First-principles data

r2SCAN on HSE06 geometries gives the Fe(Ga)–Ca(Ga) complex in wurtzite GaN (P6₃mc, No. 186) (charge -1, spin 5/2, about Cs symmetry, nucleus: Ga with 4 N at 1.90 to 1.96 Å, 3.21 Å from the atom with the most spin, mean of 2 alike) a nuclear quadrupole coupling constant (NQCC) of gallium-69 of -9.45 MHz and a net unpaired spin inside the atomic Voronoi polyhedron of 0.017 electrons.